HSE gives an interstitial H defect in the near-interface region of model 2 of the SiO<sub>2</sub>/Si(001) stack (5.3 Å into the amorphous SiO2 from interface 1, bonded to 1 O at charge +1, bonded to 1 Si at charge -1) (remark: one site in one model; its depth differs with its charge; this method missed its lab check) a thermodynamic charge-state transition energy (+1/-1) from the top of the silicon valence band of 0.91 eV, an E<sub>C</sub> − E<sub>t</sub> (+1/-1, Si) of 0.22 eV, an E(+1/-1) − E<sub>V</sub>, with E<sub>V</sub> of amorphous SiO<sub>2</sub> of 4.67 eV and a separation between the amorphous SiO<sub>2</sub> conduction-band edge and the +1/-1 trap level, E<sub>C</sub> − E<sub>t</sub> of 2.80 eV.
r²SCAN predicts that a Si dangling bond (backed by two Si and one O) near the interface of La-doped HfO2/SiO2 on Si(001) (0.4 Å into the Si from interface 4, the lower (001) face of Si against SiO2) (remark: one site in one model; one charge is only metastable; the same calculation in HSE06 failed its lab check) has a thermodynamic charge-state transition energy (+1/0) from the top of the silicon valence band of -0.01 eV and a thermodynamic charge-state transition energy (0/-1) from the top of the silicon valence band of 0.89 eV.
r²SCAN gives an N vacancy near the interface of Si3N4 on Si(001) (2.1 Å into the amorphous Si3N4 from interface 1, at a site bonded to 3 Si) (remark: one site in one model; the same calculation in HSE06 missed its lab check) a thermodynamic charge-state transition energy (+1/0) from the top of the silicon valence band of 0.31 eV.
HSE gives nitrogen vacancy near the Si<sub>4</sub>O<sub>5</sub>N<sub>2</sub>/Si(001) interface (1.0 Å into the amorphous Si4O5N2 from interface 2, at a site bonded to 3 Si) (remark: one site in one model; the defect moves or rebonds away from this site; this method missed its lab check) a thermodynamic charge-state transition energy (+1/0) from the top of the silicon valence band of 0.47 eV, an E<sub>C</sub> − E<sub>t</sub> (+1/0, Si) of 0.65 eV, an E(+1/0) − E<sub>V</sub>, with E<sub>V</sub> of amorphous Si<sub>4</sub>O<sub>5</sub>N<sub>2</sub> of 2.72 eV and a separation between the amorphous Si<sub>4</sub>O<sub>5</sub>N<sub>2</sub> conduction-band edge and the +1/0 trap level, E<sub>C</sub> − E<sub>t</sub> of 3.28 eV.